{"formula": "Zn3Se2Te", "sg": "Imm2", "case": "+3% biaxial strain in the (001) plane, other dimensions held", "xc": "SevenNet-l3i5+D3(BJ) (machine-learned potential)", "E(ε) − E(0) [meV per atom]": 15.97, "average of the two in-plane principal stresses (tension taken as positive) [GPa]": 3.265}
{"formula": "CsRb5Au2Br4 (cesium rubidium gold bromide)", "sg": "C2/m", "case": "-1% biaxial strain parallel to (001)", "xc": "r2SCAN meta-GGA", "E(ε) − E(0) [meV per atom]": 0.407, "average of the two in-plane principal stresses (tension taken as positive) [GPa]": -0.153}
{"formula": "Cs2AuAs", "sg": "Cmcm", "case": "-1.5% biaxial strain in the (001) plane", "xc": "PET-MAD-S 1.6 (machine-learned potential)", "E(ε) − E(0) [meV per atom]": 1.959, "average of the two in-plane principal stresses (tension taken as positive) [GPa]": -0.534}
{"formula": "Ga2AlInAs3Sb", "sg": "Cm", "case": "-1% biaxial strain parallel to (100)", "xc": "r2SCAN meta-GGA", "E(ε) − E(0) [meV per atom]": 2.370, "average of the two in-plane principal stresses (tension taken as positive) [GPa]": -1.506}
{"formula": "BaB2SnO6", "sg": "R-3", "case": "-1.5% biaxial strain in the (0001) plane, other dimensions held", "xc": "r2SCAN meta-GGA", "E(ε) − E(0) [meV per atom]": 5.946, "average of the two in-plane principal stresses (tension taken as positive) [GPa]": -5.066}
{"formula": "RbKCaSnO4", "sg": "P2/m", "case": "+3% biaxial strain parallel to (001)", "xc": "r2SCAN meta-GGA", "remark": "doubtful: two programs disagree under PBEsol", "E(ε) − E(0) [meV per atom]": 16.82}
{"formula": "ordered Ba0.75Sr0.25O", "sg": "Pm-3m", "case": "under +1.5% shear between [110] and [001]", "xc": "DFT (PBEsol)", "E(ε) − E(0) [meV per atom]": 0.529, "tangential stress [GPa]": 0.566}
{"formula": "SnCd4Se5 (tin cadmium selenide)", "sg": "I-4", "case": "+1% biaxial strain parallel to (001)", "xc": "DFT-LDA", "E(ε) − E(0) [meV per atom]": 0.559, "average of the two in-plane principal stresses (tension taken as positive) [GPa]": 0.304}
{"formula": "InAl2B2As5", "sg": "R3m", "case": "under +2.25% shear between [11-20] and [0001]", "xc": "PET-OMat-S (machine-learned potential)", "E(ε) − E(0) [meV per atom]": 1.070, "tangential stress [GPa]": 0.766}
{"formula": "ordered GaP0.5As0.5", "sg": "P3m1", "case": "+1% biaxial strain parallel to (0001)", "xc": "SevenNet-0 (machine-learned potential)", "E(ε) − E(0) [meV per atom]": 1.663, "average of the two in-plane principal stresses (tension taken as positive) [GPa]": 1.187}
{"formula": "In3Ga2P2Sb3", "sg": "C2", "case": "+1.6% biaxial strain parallel to (010)", "xc": "r2SCAN+D3(BJ)", "E(ε) − E(0) [meV per atom]": 3.765, "average of the two in-plane principal stresses (tension taken as positive) [GPa]": 1.315}
{"formula": "Al4P3Sb", "sg": "Amm2", "case": "-3.6% uniaxial strain along [100], other dimensions held", "xc": "DFT (PBEsol)", "E(ε) − E(0) [meV per atom]": 12.75, "axial stress under uniaxial loading (tensile positive) [GPa]": -5.072}
{"formula": "Li-Ti-Rh-Pb compound LiTiRhPb", "sg": "F-43m", "case": "under uniaxial strain of +1% in the [001] direction", "xc": "PET-OMat-S (machine-learned potential)", "E(ε) − E(0) [meV per atom]": 0.335, "axial stress under uniaxial loading (tensile positive) [GPa]": 0.675}
{"formula": "beta-Cu2HgI4", "case": "under uniaxial strain of -1.5% in the [001] direction", "xc": "MACE-MPA-0+D3(BJ) (machine-learned potential)", "E(ε) − E(0) [meV per atom]": 0.264, "axial stress under uniaxial loading (tensile positive) [GPa]": -0.172}
{"formula": "ordered In2Se2.5S0.5", "sg": "Cm", "case": "under uniaxial strain of +2.4% in the [010] direction", "xc": "PET-OMat-S+D3(BJ) (machine-learned potential)", "E(ε) − E(0) [meV per atom]": 3.478, "axial stress under uniaxial loading (tensile positive) [GPa]": 1.850}
{"formula": "V-W-Ru compound V4WRu", "sg": "Cmmm", "case": "-2% biaxial strain parallel to (001)", "xc": "PET-MAD-S 1.6 (machine-learned potential)", "E(ε) − E(0) [meV per atom]": 9.622, "average of the two in-plane principal stresses (tension taken as positive) [GPa]": -5.660}
{"formula": "Pt3Au2", "sg": "P-3m1", "case": "+1% biaxial strain in the (11-20) plane", "xc": "PET-OMAD-S (machine-learned potential)", "E(ε) − E(0) [meV per atom]": 2.840, "average of the two in-plane principal stresses (tension taken as positive) [GPa]": 2.970}
{"formula": "LiSi2P3", "sg": "Imm2", "case": "under +1.5% shear between [001] and [100]", "xc": "SCAN+rVV10", "E(ε) − E(0) [meV per atom]": 0.828, "tangential stress [GPa]": 0.702}
{"formula": "stannite Cu2HgGeS4", "case": "-0.5% biaxial strain parallel to (110)", "xc": "GAM", "E(ε) − E(0) [meV per atom]": 0.470, "average of the two in-plane principal stresses (tension taken as positive) [GPa]": -0.547}
{"formula": "CdAs2 (cadmium arsenide)", "sg": "I4_122", "case": "(001)-plane biaxial strain: -3%, cell clamped out of plane", "xc": "PET-MAD-S 1.6 (machine-learned potential)", "E(ε) − E(0) [meV per atom]": 13.09, "average of the two in-plane principal stresses (tension taken as positive) [GPa]": -2.908}
{"formula": "AlBN2", "sg": "Pmc2_1", "case": "+1% biaxial strain parallel to (001)", "xc": "DFT (PBEsol)", "E(ε) − E(0) [meV per atom]": 2.733, "average of the two in-plane principal stresses (tension taken as positive) [GPa]": 5.453}
{"formula": "CoNi3Ga4Ge4 (cobalt nickel gallium germanide)", "sg": "I-42m", "case": "under uniaxial strain of -2.4% in the [110] direction", "xc": "PET-OMat-S (machine-learned potential)", "E(ε) − E(0) [meV per atom]": 3.528, "axial stress under uniaxial loading (tensile positive) [GPa]": -3.151}
{"formula": "ZnTe", "sg": "F-43m", "case": "-0.5% biaxial strain in the (001) plane", "xc": "r2SCAN+D3(BJ)+SOC", "E(ε) − E(0) [meV per atom]": 0.306, "average of the two in-plane principal stresses (tension taken as positive) [GPa]": -0.351}
{"formula": "orthorhombic Cu3Ge", "case": "+0.75% biaxial strain parallel to (001)", "xc": "PET-OMat-S (machine-learned potential)", "E(ε) − E(0) [meV per atom]": 0.672, "average of the two in-plane principal stresses (tension taken as positive) [GPa]": 1.135}